First-principles data

Calculations on the CaSrGe(10-10) surface (P-62m) (film 20.8 angstroms in thickness) with r2SCAN yield a surface energy of 0.72 J/m2.
Calculations on the Ag3Te(10-11) surface (P6_3/mmc) (film 10.6 angstroms in thickness) with PET-MAD-S 1.6 (machine-learned potential) yield a surface energy of 0.26 J/m2.
With HSE06, we obtain for the (110) surface of TaRh2Al (P4/mmm) (8.1 Å film) (remark: doubtful: it includes the strain energy of another functional's geometry) a surface energy of 2.61 J/m2.
With PBEsol, we obtain for the TlLuS2(11-20) surface (R-3m) (film 7.7 angstroms in thickness) a surface energy of 0.70 J/m2.
Calculations on the GaBa(100) surface (I4/mmm) (film 3.7 angstroms in thickness) with rVV10+SOC (remark: doubtful: it includes the strain energy of another functional's geometry) yield a surface energy of 0.74 J/m2.
Calculations on the NbNaK2Se4(001) surface (I-42m) (film 10.9 angstroms in thickness) with MS2 (remark: doubtful: it includes the strain energy of another functional's geometry) yield a surface energy of 0.28 J/m2.
Calculations on the NiCo4(010) surface (Immm) (film 7.0 angstroms in thickness) with HSE12s (remark: doubtful: it includes the strain energy of another functional's geometry) yield a surface energy of 1.39 J/m2.
With PBEsol, we obtain for the (0001) surface of Mg3Zr2 (R-3m) (12.9 Å film) a surface energy of 2.09 J/m2.
Calculations on the Ag6Pd7(10-11) surface (R-3m) (film 8.8 angstroms in thickness) with PET-MAD-S 1.6 (machine-learned potential) yield a surface energy of 1.19 J/m2.
Calculations on the ordered Hf0.5Zr0.5B2(11-20) surface (P6/mmm) (film 7.9 angstroms in thickness) with r²SCAN+SOC (remark: doubtful: it includes the strain energy of another functional's geometry) yield a surface energy of 3.64 J/m2.
Calculations on the RhSrBaO3(100) surface (C2/m) (film 6.5 angstroms in thickness) with r²SCAN+D3(BJ) yield a surface energy of 0.79 J/m2.
Calculations on the GaCuZr4(101) surface (P4/mcc) (film 8.1 angstroms in thickness) with PBEsol yield a surface energy of 1.80 J/m2.
Calculations on the VHfGe(100) surface (P4/nmm) (film 3.7 angstroms in thickness) with PET-MAD-S 1.6 (machine-learned potential) yield a surface energy of 2.47 J/m2.
Calculations on the Ga2Mg5(001) surface (C2/c) (film 9.1 angstroms in thickness) with LDA (remark: doubtful: it includes the strain energy of another functional's geometry) yield a surface energy of 0.90 J/m2.
Calculations on the Au2Yb(110) surface (I4/mmm) (film 12.9 angstroms in thickness) with r²SCAN+D4 (remark: doubtful: it includes the strain energy of another functional's geometry) yield a surface energy of 0.89 J/m2.
With WC, we obtain for the ordered PbSe0.5Te0.5(100) surface (Pmn2_1) (film 4.5 angstroms in thickness) (remark: doubtful: it includes the strain energy of another functional's geometry) a surface energy of 0.26 J/m2.